crystal	symmetry	measured	functional	result
Cu3Au7Al2	P-1, No. 2	-	DFT-r2SCAN	average volume per atom 16.1 Å³ per atom
V2FeRuAs2	Pm	-	DFT-r2SCAN	hole effective mass at 13° from the normal to the bc plane 0.94 mₑ; mh* along b 1.1 mₑ; hole effective mass at 13 degrees from the crystallographic c direction 1.4 mₑ
K3Tl3OsO8	C2/m, No. 12	-	DFT-r2SCAN	total magnetic moment per atom 0.00 Bohr magnetons per atom
Cr4Ga2CN	P-3m1	-	DFT-r2SCAN	bulk modulus 143 GPa
KRhNpS3	Cmcm, No. 63	-	DFT-HSE06	theoretical smallest direct band-gap energy Eg,dir 1.16 eV
Rb4GeTcS6	P1, No. 1	-	r²SCAN+rVV10	formation energy relative to the convex hull 61 meV per atom; E_coh 3.77 eV atom⁻¹; volumetric mass density 3.25 g/cm³
germanium ditelluride	Ibam, No. 72	GeTe2 (amorphous): optical gap = 0.85 eV (film, as-deposited by vacuum evaporation, Tauc plot)	DFT-HSE06	theoretical SOC-corrected band gap 0.00 eV
Sr2Ag3In6	P-62m, No. 189	-	DFT-r2SCAN	nearest-neighbour bond length d(Ag–In) 2.74 Å; nearest-neighbour bond length d(Sr–Ag) 3.53 Å